DFT results

formula & symmetry & case & functional & remark & result \\
\hline
5-layer stack of WS2 in AbA BcB AbA BcB CbC stacking & - & site order: bottom to top, uppercase = anion & rev-vdW-DF2 with spin-orbit coupling & not checked against measurements & conduction band edge E$_c$ at 0.53 of the Γ–K distance from the zone center, relative to the vacuum level on the upper side -4.418 eV; projected weight of the lowest-energy conduction band state on layer 1 from the bottom 12 %; projected weight of the lowest-energy conduction band state on layer 2 from the bottom 23 %; projected weight of the lowest-energy conduction band state on layer 3 from the bottom 41 %; projected weight of the lowest-energy conduction band state on layer 4 from the bottom 20 %; projected weight of the lowest-energy conduction band state on layer 5 from the bottom 4 % \\
AlN & P63mc & ordered alloy with Ge on 1 of 8 Al sites, wurtzite structure, neutral Al7GeN8 cell of symmetry P3m1, in tension along [0001], other stresses relaxed & RPBE & not checked against measurements; earlier instabilities weren't tested & ideal tensile strength (first maximum of the true stress) 26.1 GPa; critical engineering strain ε$_c$ at peak tensile stress 13.1 %; solute-induced relative change in the host's ideal strength in tension -26.5 % \\
third transition state in the aqueous cleavage of the Ga-O bond of [Ga(OH)3-OSi(OH)3]⁻ (a cluster model of a silicate of Ga) by HF & - & 3 further explicit waters, etchant at 1 mol/L, a path on which the metal first binds the new group; at this point: Ga-O breaks & ωB97M-V/SMD//B3LYP-D4 & - & Wiberg bond index of the Ga–O bond to the leaving group 0.12; partial charge on the central Ga from IAO population analysis 1.37 e; IAO charge on the leaving O -0.89 e \\
cubic ReO$_3$ & - & structure optimized with r2SCAN & r2SCAN + Boltzmann transport with a constant relaxation time & this method missed its lab check on Hall coefficients for a constant mean free path & low-field Hall coefficient R$_0$ at T = 295 K -2.49 ×10⁻¹⁰ m³/C \\
lone gold atom on a free-standing one-layer 1T-HfSe$_2$ membrane with two Se vacancies, one in each face and as near each other as possible & - & - & RPBE on r2SCAN+rVV10 geometries & not checked against measurements; the empty opening is metastable; leaving the opening costs more & energy barrier for passing through the monolayer from the landing site 1.05 eV \\
hydroxylated (101) surface of α-cristobalite SiO$_2$, 4.9 OH nm⁻², all single silanols & - & reaction O-H* + HfBr4 → O-HfBr3* + HBr (first ligand exchange), periodic surface cell, 1.63 nm² & transition-state theory on HSE06-D3(BJ)//r2SCAN+rVV10 & r2SCAN+rVV10 missed its lab check on barriers; a lower path may exist & log10 of the reaction rate per free site in s⁻¹ from the gas at 1 Torr and 400 °C 3.6; log10[k(100 °C)/s⁻¹], starting from the adsorbed state 4.8; log10[k(200 °C)/s⁻¹], starting from the adsorbed state 6.4; log10[k(300 °C)/s⁻¹], starting from the adsorbed state 7.5; log10[k(400 °C)/s⁻¹], starting from the adsorbed state 8.3 \\
amorphous oxide of In and Zn in the atomic ratio 1:3 & - & O atom (neighbours Zn at 1.98 Å (which has 4 O), Zn at 2.00 Å (4 O), Zn at 2.06 Å (4 O), Zn at 2.09 Å (4 O)), defect-free quenched configuration #1 & HSE06 ΔSCF on r2SCAN geometries & not checked against measurements; a learned potential made the glass & O 1s chemical shift in binding energy, referenced to the average of all O sites in the defect-free film -0.09 eV \\
clean monoclinic ZrO$_2$($\bar{1}$11) & - & ordered monolayer of the phosphonic acid C6H7O3P (R-PO(OH)2 → RPO3H* + H*, R = phenyl, H* on a surface anion) & BEEF-vdW on rev-vdW-DF2 geometries & this kind of calculation missed its lab check; at one density or more, protons moved, so the layer isn't quite the equation's product & surface density that minimises the energy per molecule, of the two values 2.25 and 4.51 2.25 molecules/nm² \\